| Crystal | Symmetry | Case | Theory | Result |
|---|---|---|---|---|
| IrO4Ru | No. 65 | +3% uniaxial strain along [010], other dimensions held | rSCAN | mean density of states in a window of roughly ±0.2 eV centred on EF 0.470 states/eV per atom; strain-induced change in total energy 13.71 meV/atom; uniaxial stress σ (positive in tension) 13.90 GPa |
| C3Ge2Si4Sn | No. 44 | -1% biaxial strain in the (100) plane | GFN1-xTB (tight binding) | mean density of states in a window of roughly ±0.2 eV centred on EF 0.155 states/eV per atom; strain-induced change in total energy 1.460 meV/atom; average in-plane normal stress (+ tensile, − compressive) -1.489 GPa |
| AuNb3 | No. 223 | - | WC | mean density of states in a window of roughly ±0.2 eV centred on EF 1.474 states/eV per atom |
| As3BiGa3In | No. 160 | - | r2SCAN meta-GGA | mean density of states in a window of roughly ±0.2 eV centred on EF 0.139 states/eV per atom |